Formula; Space group; Case; Method; Work function φ [eV]
HfTiSi4; Amm2; (010) surface, 7.2 Å film; PBE; 4.53